First-principles data

r2SCAN predicts that Cu1 Na2 O2 Rb1 (I4/mmm) has a clamped-ion permittivity ε∞ computed with the r2SCAN functional of 3.34.
LDA gives Cu1 Si1 Y1 (P6_3/mmc) a formation enthalpy of -0.73 eV/atom.
r2SCAN, for the best-conducting or the mean polarisation predicts that PdInPb (F-43m) has a ħω_p of the lowest plasmon (most conductive polarisation or polarisation average) of 11.97 eV.
r2SCAN, for the best-conducting or the mean polarisation predicts that LuAgPb (F-43m) (wavelength: 633, thickness: 10) has a ħω_p of the lowest plasmon (most conductive polarisation or polarisation average) of 11.74 eV.
rev-vdW-DF2 predicts that Pb2MgSe3 (Imm2) has a V/N of 26.7 Å³ per atom.
r2SCAN gives Po2 Th1 (Pnma) a calculated electronic band gap of 0.26 eV.
PET-OMAD, quasi-harmonic to first order (on a structure that the potential relaxed and DFT didn't) gives Sb1 Ta1 (P-6m2) an average linear thermal expansion coefficient at room temperature (machine-learning potential) of 7.0 ×10⁻⁶ K⁻¹, a MLIP-predicted mean CLTE, 300 K to 1000 K of 7.2 ×10⁻⁶ K⁻¹, a thermodynamic Grüneisen parameter at room temperature computed with a machine-learned interatomic potential of 1.41, a linear thermal expansion coefficient along the a axis at room temperature from a machine-learning potential of 8.0 ×10⁻⁶ K⁻¹, a MLIP-predicted axial thermal expansion coefficient αb at room temperature of 8.0 ×10⁻⁶ K⁻¹ and a coefficient of linear thermal expansion parallel to c at room temperature (machine learning force field) of 4.9 ×10⁻⁶ K⁻¹.
r2SCANh predicts that AsCl5 (Pmmn) has a V/N of 30.1 Å³ per atom.
an optimally tuned hybrid (PBE-based, with a spin-orbit correction) gives Ag2ZrBr6 (P-31m) a calculated Eg^dir − Eg (optimally tuned hybrid) of 0.23 eV.
r2SCAN+rVV10 predicts that PdAs2 (C2/c) (remark: without LO-TO splitting) has a top zone-centre optical mode of 270 cm-1.
Boltzmann equation in r2SCAN gives F1 Lu1 S1 (P4/nmm) (temperature: 300) a directionally averaged lattice contribution to the thermal conductivity at room temperature (DFT, r2SCAN) of 4.62 W/m-K.
r2SCAN+rVV10 predicts that Ca1 Li1 N2 Sc1 (P3m1) has a ρ of 3.11 g/cc, an energy above the convex hull of competing phases of 32 meV/atom and a cohesive energy of 4.89 eV/atom.
r2SCAN+rVV10 gives Cl1 Se2 Tl5 (I4/mcm) a conduction-band effective mass of 0.27 m_e.
r2SCAN+rVV10 gives anti-CdCl2-type Cs2O (R-3m) an electron effective mass for density of states calculations of 0.375 m_e, a lightest principal electron mass of 0.366 m_e, a heaviest principal electron mass of 0.425 m_e, an interband spacing to the next-higher band at the electron band edge of 2.33 eV, a density of states effective mass of holes mdh of 5.62 m_e and a lowest hole effective mass in any crystal direction of 2.834 m_e.
r2SCAN gives KAlGeO4 (I-4) a V/N of 15.9 Å³ per atom.
r2SCAN gives sulvanite-type Cu3VTe4 (temperature: 300, carriers: electrons, doping: 19) a conduction-band deformation potential of 1.3 eV, a clamped-ion permittivity ε∞ used for AMSET transport calculations of 10.1, an εs (AMSET input) of 10.9, an effective energy of the polar optical phonons of 13 meV and a longitudinal elastic modulus (AMSET input) of 61 GPa.
r2SCAN+rVV10 predicts that KNaSe (Pnma) has a calculated minimum vertical gap between the valence and conduction bands of 2.75 eV.
r2SCAN gives Ba(SCN)2 (C2/m) (remark: without LO-TO splitting) a top zone-centre optical mode of 2103 cm-1.
r2SCAN predicts that hcp TcH has a V/N of 8.0 Å³ per atom.
r2SCAN+rVV10 gives Cl2 Nb1 O1 (C2) an εs of 12.8.
r2SCAN gives Cu1 Ge1 P1 Th1 (P4/nmm) a ρ of 8.62 g/cc, an energy above the convex hull of competing phases of 57 meV/atom, a cohesive energy of 5.10 eV/atom and a DOS at the Fermi level of 0.13 per eV per atom.
r2SCAN with spin-orbit coupling gives Ir3 Mg1 (Imm2) an average band spin splitting at the Fermi energy calculated with r2SCAN of 136 meV.
r2SCAN gives BaGaSbO (Pmn21) a V/N of 26.2 Å³ per atom.
As measured, PdAl (Pm-3m) has a density of 7.812 g/cm³ (cubic, phase stable above 1128 K, X-ray). r2SCAN gives B2 PdAl (Pm-3m) a ρ of 7.81 g/cc, a cohesive energy of 4.74 eV/atom and a DOS at the Fermi level of 0.293 per eV per atom.
HSE06+D3 gives GaSeCl (Pnnm) a formation enthalpy of -1.00 eV/atom.
In the lab, CaSiO3 (C2/c) shows a density of 2.905 g/cm³ (α, pseudowollastonite). r2SCAN gives two-layer pseudowollastonite (CaSiO3) (C2/c) a ρ of 2.92 g/cc, an energy above the convex hull of competing phases of 17 meV/atom and a cohesive energy of 6.31 eV/atom.
r2SCAN+rVV10 gives Cl1 Hg1 I1 (Pmc2_1) a magnetic moment per atom of 0.00 μB/atom.
r2SCAN+rVV10 predicts that BaCa2Cl6 (P-31m) has a ρ of 2.56 g/cc, an energy above the convex hull of competing phases of 47 meV/atom and a cohesive energy of 4.45 eV/atom.
PBE predicts that MnRuP (P-62m) has a V/N of 13.2 Å³ per atom.
r2SCAN gives Nb3As (I-4) a ρ of 8.44 g/cc, an energy above the convex hull of competing phases of 22 meV/atom, a cohesive energy of 6.03 eV/atom and a DOS at the Fermi level of 0.63 per eV per atom.
HSE06 gives Rb2Pd3PtO6 (R-3m) a calculated minimum vertical gap between the valence and conduction bands of 2.96 eV.
r2SCAN predicts that H-LaBO3 (P2_1/m) has a formation enthalpy of -3.33 eV/atom.